Computed values

formula & space group & system & method & remark & result \\
\hline
amorphous In-Ga-Zn oxide (In:Ga:Zn = 3:2:1) & - & In atom (bonded to 6 O at 2.10 to 2.34 Å), defect-free, quenched sample 4 & r²SCAN with semicore states & such values missed their lab check, which had only other elements; a learned potential made the glass & quadrupole coupling C_Q of ¹¹⁵In 196 MHz \\
monoclinic ZrO2 & - & nearest-neighbor Mg_Zr–Nb_Zr pair, lowest-energy configuration for each charge state & DD-r²SCAN & not checked against measurements & relaxation volume (charge -1, Fermi level at the valence band top) -3.2 Å³; relaxation volume (charge -1, Fermi level at the conduction band bottom) -3.5 Å³; slope of the formation energy with tensile biaxial strain in the (001) plane (charge -1, Fermi level at the valence band top) 78 meV/%; slope of the formation energy with tensile strain under uniaxial stress along [100] (charge -1, Fermi level at the valence band top) -18 meV/% \\
InGaZnO4 & P2/m & Al on Zn's site next to interstitial O, with its cations ordered, net spin 0 μB at charge +1 and 1 μB at charge 0, in a metastable form at charge +1 & r2SCAN meta-GGA & one charge is never the lowest (negative U) & mass-weighted displacement ΔQ between the charge states (+1/0) 5.17 amu^½ Å; largest displacement of an atom between the charge states (+1/0) 0.73 Å \\
amorphous In-Ga oxide (In:Ga = 1:2) & - & In atom (with a share of the trapped electrons; neighbours O at 2.15, 2.23, 2.25 and 2.31 Å; nearest metal Ga at 2.74 Å; 1.59 Å from the defect) at an O vacancy (charge 0; the missing O was bonded to 1 In and 2 Ga; nearest metals In at 1.6 Å, Ga at 1.7 Å, Ga at 2.4 Å, Ga at 3.2 Å and Ga at 3.7 Å) & LAK ΔSCF on r²SCAN geometries & not checked against measurements; a learned potential made the glass & core-level In 3d binding-energy shift (relative to its element's mean in the defect-free film) -0.16 eV \\
Ni_5 on clean rutile TiO2(110) & - & most favorable adsorption geometry found, cluster unreacted with the surface & rev-vdW-DF2 & the same calculation in r2SCAN+rVV10 missed its lab check; the program warned about an electronic state; depends on the slab's thickness & binding energy per atom against isolated adatoms (positive if bound) 0.65 eV; energy to detach one atom as an isolated adatom 1.27 eV; energy per atom relative to the bulk metal 1.47 eV; binding energy per atom against free atoms (positive if bound) 3.40 eV; energy to split into adsorbed clusters of 3 and 2 atoms 1.87 eV \\
reaction Ti(N(CH3)2)4* → Ti(CH3NCH2)(N(CH3)2)3* + H* on Si-terminated C54-TiSi2(111) precovered with 5.5 I per nm² & - & lateral cell area: 1.82 nm² & r²SCAN+rVV10//rev-vdW-DF2 & the same calculation in rev-vdW-DF2 missed its lab check on clean surfaces' barriers; the barrier may be too high, as the path starts above the reactants' lowest state; any barrier to entering the layer is left out & energy of the transition state relative to the gas-phase reactant -0.13 eV \\
amorphous GaZnO_x (Ga/Zn = 1/5) & - & Zn atom (bonded to 4 O; 3.63 Å from the defect) at an O vacancy holding two H (charge 0; as two H on metals; the missing O was bonded to 1 Ga and 3 Zn; nearest metals Ga at 1.6 Å, Zn at 2.1 Å, Zn at 2.2 Å, Zn at 3.0 Å and Zn at 3.5 Å) & r2SCAN meta-GGA & such values missed their lab check; a learned potential made the glass; includes a lasting rearrangement of the glass & quadrupole coupling C_Q of ⁶⁷Zn 25.1 MHz; field-gradient asymmetry η 0.23 \\
P in place of one Ru atom in the top plane of the Ru(10-11) surface & - & - & rev-vdW-DF2 & this method missed its lab check on pure metals & substitution energy (P taken from gaseous PH3 minus 3/2 H2, Ru returned to solid Ru) -2.13 eV; segregation energy (from the like site 4.4 Å deep, negative if this site is favored) -2.33 eV \\
gaseous Mo(C2Me2)(CO)5 & - & name: (2-butyne)pentacarbonylmolybdenum & G0W0@ωB97X-D3(BJ)//ωB97X-D3(BJ) & not checked against measurements & binding energy of occupied level 7 (counted from the highest, with levels of like energy grouped) 15.0 eV; binding energy of occupied level 8 (counted from the highest, with levels of like energy grouped) 15.0 eV; binding energy of occupied level 9 (counted from the highest, with levels of like energy grouped) 15.3 eV; binding energy of occupied level 10 (counted from the highest, with levels of like energy grouped) 15.4 eV; binding energy of occupied level 11 (counted from the highest, with levels of like energy grouped) 15.7 eV; binding energy of occupied level 12 (counted from the highest, with levels of like energy grouped) 15.9 eV \\
Pd(111) surface carrying 3.8 adsorbed oxygen atoms per nm², with no termination before adsorption & - & A = 0.79 nm² per surface cell & r²SCAN+rVV10 & its electronic state is in doubt; r2SCAN+rVV10's magnetism here may be an artefact; this method missed its lab check on level shifts & work function 5.83 eV; change in work function from the unmodified surface 0.58 eV \\
AlSc & Pm-3m, #221 & Ar interstitial migration, top of the 3D migration barrier, Ar in a 4Sc+3Al environment, host Sc/Al off-lattice & r2SCAN meta-GGA & rough, from a coarse k-mesh & relaxation volume 39.4 Å³ \\
Pt_3/ZnO(10-10) (wurtzite, bare surface) & - & most favorable adsorption geometry found, cluster unreacted with the surface & r²SCAN+rVV10 & this method missed its lab check; the intact adatom is only metastable; rests on an intact structure that is metastable against reacting with the surface; the flat form isn't level & binding energy per atom against isolated adatoms (positive if bound) 1.08 eV; energy to detach one atom as an isolated adatom 2.00 eV \\
glassy Na2Si2O5 & - & one H2O molecule, at one cell's bottleneck, in a ring of 4 Na, 2 Si and 6 O atoms, centred 0.4 Å from the nearest atom of the undisturbed glass, closest contact H to O 1.60 Å, at the transition state & r²SCAN+rVV10 & a learned potential made the glass; bonds of the glass change; for the intact gas, which may also react with the glass; a lower path may be missing & harmonic wavenumber of the guest with the glass held still (highest mode) 3300 cm-1; harmonic wavenumber of the guest with the glass held still (2nd highest mode) 3290 cm-1; harmonic wavenumber of the guest with the glass held still (3rd highest mode) 1690 cm-1; harmonic wavenumber of the guest with the glass held still (4th highest mode) 860 cm-1; harmonic wavenumber of the guest with the glass held still (5th highest mode) 760 cm-1; harmonic wavenumber of the guest with the glass held still (6th highest mode) 720 cm-1 \\
ScAl2 & Fd-3m, #227 & added Sc atom, on an Al site, having kicked out the Al atom & PBEsol + defect scattering theory & not checked against measurements; less reliable, as a host atom has left its site & residual resistivity in the dilute limit 49.6 μΩ cm per at.% \\
cyclo[CH2CH2CH2CH2CHCH] adsorbed on Al/Ru-terminated RuAl(110) & - & - & rev-vdW-DF2 & - & zero-point energy change on adsorption -0.03 eV; net Bader charge on the adsorbate -0.21 e; work function change on adsorption (one adsorbate per 1.01 nm²) -0.74 eV; highest harmonic wavenumber of the adsorbate 3010 cm-1 \\
BaF2(111) & - & ligand transfer F* + BCl3 → Cl* + BFCl2, which hands Cl to a top Ba atom (originally bonded to 7 F), 1.48 nm² cell & rev-vdW-DF2//r²SCAN+rVV10 & r2SCAN+rVV10 missed its lab check on barriers; a lower path may exist; a more strongly bound state lies off this path; the saddle may be that of another motion & overall barrier (largest rise from any state to a later one, desorption included) 0.63 eV \\
MoCp(CO)2(NO) adsorbed on Mo(110) precovered with 4.6 NH per nm² & - & lateral cell area: 1.75 nm² & optB88-vdW//rev-vdW-DF2 & the same calculation in rev-vdW-DF2 missed its lab check on clean surfaces; an adsorbed state may be short-lived & adsorption energy (negative if bound) -5.20 eV \\
Ta(CH3O)(NH2)* → Ta(CH3OH)(NH)* on the N-terminated ε-TaN(10-11) surface & - & - & harmonic transition-state theory on rev-vdW-DF2 & this method missed its lab check on barriers & log10 of the forward rate constant in s⁻¹ (200 °C) -4.7; log10 of the forward rate constant in s⁻¹ (300 °C) -1.7; log10 of the forward rate constant in s⁻¹ (400 °C) 0.4; log10 of the backward rate constant in s⁻¹ (300 °C) 8.7 \\
amorphous GaZnO_x (Ga/Zn = 5/1) & - & O atom (neighbours Ga at 1.80 Å (which has 4 O), Ga at 1.84 Å (3 O); 2.34 Å from the defect) at an O vacancy (charge 0; the missing O was bonded to 3 Ga; nearest metals Ga at 1.2 Å, Ga at 1.7 Å, Ga at 2.6 Å, Ga at 3.1 Å and Ga at 3.1 Å) & HSE06 on r²SCAN geometries & such values missed their lab check; a learned potential made the glass; includes a lasting rearrangement of the glass & quadrupole coupling C_Q of ¹⁷O 5.56 MHz; field-gradient asymmetry η 0.79 \\
Cu substituting for Si at the (114)[1-10] symmetric tilt grain boundary in C11b WSi2 & - & substituting on the most compressed Si site, one solute atom per 0.82 nm² & r2SCAN meta-GGA & not checked against measurements & segregation energy from a substitutional site in bulk WSi2 (negative if bound) -0.30 eV \\
α-cristobalite SiO2 (101) with silanol number αOH = 4.9 nm⁻² (single silanols) & - & O atom (in CH5O3Si; bonded to H and O; accepting an H bond from O, donating an H bond to O) of the adsorbed product of the step O-SiH2Me* + O3 → O-SiHMe(OOOH)* (earlier: SiH3Me binds at O-H and loses H as H2), θ = 0.61 nm⁻² & r²SCAN ΔSCF on r²SCAN+rVV10 geometries & not checked against measurements; the product may have lower forms; less sure, as electrons probably drifted into a level that the hole pulls down & core-level O 1s binding-energy shift (relative to O bonded to O in gaseous O3) -2.31 eV; final-state (screening) part of the O 1s shift (relative to O bonded to O in gaseous O3) -1.27 eV \\
bare RuO2(110) surface & - & ordered monolayer of the carboxylic acid C5H10O2 (R-COOH → RCOO* + H*, R = butyl, H* on a surface anion), molecular coverage 2.55 nm⁻², 1 per periodic cell & rev-vdW-DF2 & this kind of calculation missed its lab check; r2SCAN+rVV10's magnetism here may be an artefact; without spin, though the layer may be magnetic & monolayer thickness (from the uncoated surface's top atom to the molecules', not counting H) 3.1 Å \\
aqueous-phase scission of the silicon–oxygen bond in SiF3-OSi(OH)3 (a molecular model for SiO2) by HF & - & microsolvated by 6 extra waters, 1 mol/L etchant, associative route & r²SCAN-D4/SMD//B3LYP-D4 & this method missed its lab check & Gibbs energy of the reactant complex relative to the separated reactants (25 °C) 4.7 kJ/mol; Gibbs energy of the first transition state relative to the separated reactants (Si-F forms and H transfer, 25 °C) 14.5 kJ/mol; Gibbs energy of the first intermediate relative to the separated reactants (adduct, 25 °C) -23.8 kJ/mol; Gibbs energy of the second transition state relative to the separated reactants (Si-O forms, 25 °C) -0.6 kJ/mol; Gibbs energy of the second intermediate relative to the separated reactants (adduct, 25 °C) -17.4 kJ/mol; Gibbs energy of the third transition state relative to the separated reactants (H transfer, 25 °C) -16.7 kJ/mol \\
Si(111), with one H on each top Si atom & - & F atom (in C5H3F6O2; bonded to C; one of 6 alike) of reacted hexafluoroacetylacetone (enol) (turned into C5H3F6O2 (with H from the slab, on Si)), coverage 0.87 per nm² & PBEsol ΔSCF on r²SCAN+rVV10 geometries & not checked against measurements; other products may be lower & core-level F 1s binding-energy shift (relative to F bonded to C in gaseous Hhfac, a mean over 6 such atoms) -1.70 eV \\